RbMo2O6 (rubidium molybdenum oxide) [Fd-3m] by DFT (LDA) -> density of states within about 0.4 eV of the Fermi level 0.484 states/eV per atom, spin polarisation near the Fermi level 26.19 %, largest spin moment on one atom 0.187 μB
SnW3SSe7 [P3m1], under biaxial strain of -2.4% in the (0001) plane by DFT (LDA) -> density of states within about 0.4 eV of the Fermi level 0.241 states/eV per atom